[DFT (PBEsol)] Co2Ga2Sr (Fddd): cell volume per atom = 17.7 A^3/atom